DFT results

bare RuAl(110), surface Al atom (bonded to 6 Ru and 3 Al, and to O of the adsorbate; 0.1 Å above the adsorbate-free surface's top heavy atom) beside intact adsorbed COS, coverage 1.00 per nm²
functional: r²SCAN+rVV10
remark: at best metastable, as a reacted form is lower
shortest bond length Al-Ru: 2.52 Å
longest bond length Al-Ru: 2.73 Å
shortest bond length Al-Al: 2.97 Å
longest bond length Al-Al: 3.00 Å
bond length Al-O (to the adsorbate): 1.92 Å